Computed values

When Ca1 F1 Mg5 Tl1 (space group P4/nmm, no. 129) is calculated with r2SCAN+rVV10, the energy of formation is -0.87 eV/atom.

When MoReB2 (space group Amm2) is calculated with LDA, the depth of absorption at 30.4 nm by TDDFT is 15.3 nm, the depth of absorption at 58.4 nm by TDDFT is 5.2 nm, the reflectance at 30.4 nm by TDDFT is 1.01 % and the reflectance at 58.4 nm by TDDFT is 37.4 %.

When Fe1 Li3 Mo1 O5 (space group P1, no. 1) is calculated with derived from harmonic phonons (r2SCAN, with PBEsol+U's Born charges), the harmonic heat capacity per volume at 298 K by r2SCAN is 3.54 MJ/(m³·K).

When Ba1 Cl6 Zn2 (space group P2, no. 3) is calculated with r2SCAN, of the electrons alone, at long wavelengths, the birefringence is 0.047 and the refractive index is 1.704.

When Cd1 Mg3 O4 (space group Cmmm, no. 65) is calculated with HSE06, the volume is 10.3 Å³/atom.

We ran r2SCAN on L10 VIr and found that its largest atomic moment is 0.67 μB, its magnetisation is 0.00 T, its size of the spin polarisation at Fermi level is 0.0 % and its lead of parallel spins over the best other order is -15 meV per magnetic atom.

When CdAlSbTe (space group R3m) is calculated with r2SCAN, the computed least direct gap is 1.45 eV.

When C1 F4 N1 Ti4 (space group P2/m, no. 10) (wavelength: 633, thickness: 10) is calculated with PBEsol, the least plasma energy over polarisations is 0.08 eV, the width of the clear window above the lowest plasmon is 0.00 eV, the reflectance at 633 nm is 50 %, the plasmonic quality −ε1/ε2 at 633 nm is 0.00, the lightness L* is 76 and the redness a* is -1.

When Ge1 Li1 N1 O1 (space group Pnma, no. 62) is calculated with r2SCAN, the energy of formation is -1.28 eV/atom.

When Al1 Li1 Na4 S4 (space group I222, no. 23) is calculated with HSE06, the computed band gap is 4.09 eV.

When ThS (Fm-3m) is measured, the band gap is 0 eV (a metal, no gap). When ThS (space group P63/mmc) is calculated with r2SCAN, the computed band gap is 0.00 eV.

When H3 V2 Zr1 (space group R-3m, no. 166) (element: H) is calculated with a learned potential, harmonic, on a structure that the potential relaxed and DFT didn't, the lowest optical phonon at Γ (negative if imaginary) by a learned potential is 153 cm⁻¹, the highest phonon at Γ without the LO shift by a learned potential is 1614 cm⁻¹, the lowest phonon among the waves that double the cell (negative if imaginary) by a learned potential is 109 cm⁻¹, the most imaginary phonon (negative, or 0 if there is none) by a learned potential is 0 cm⁻¹, the top of the phonon spectrum by a learned potential is 1614 cm⁻¹ and the mean phonon frequency by a learned potential is 786 cm⁻¹.